Simulation summary

Bi2Sb2SeTe5, Sn_Sb (next to 1 Se and 5 Te) in a sheet, 1/4 substitution by DFT (PBE) (remark: doubtful: it includes the strain energy of another functional's geometry) => substitutional energy 0.0 eV
LiCaSn [P-6m2], Zn_Li (3-fold site), 1/12 substitution by rev-vdW-DF2 (remark: doubtful: it includes the strain energy of another functional's geometry) => substitutional energy 0.0 eV
HfVO4, (110) thin film, ~7 Å thick ({100} of the parent tetragonal lattice) by hybrid DFT (HSE06) => max. atomic spin moment ms 0.980 μB
RuGeO4 [Cmmm] by DFT (PBEsol) => average volume per atom 10 Å^3/atom
rhombohedral GeTe(11-20) surface, 16.6 Å thin film by DFT (PBEsol) => mean nearest-neighbour distance 2.791 Å, extent of the slab's atomic coordinates along the surface normal 14.77 Å, smallest interatomic separation 2.772 Å
CdHg2Te3 [P3m1], Br substituting for Te (next to 4 Hg), 1 in 12 by r2SCAN+D3(BJ) (remark: doubtful: it includes the strain energy of another functional's geometry) => substitutional energy 0.0 eV
SrPd2As2(100) surface [I4/mmm], 8.7 Å thin film by DFT (PBEsol) => vacuum work function 4.0 eV
SnSiO4 [Cc] by DFT (PBE) => calculated electronic band gap 2.8 eV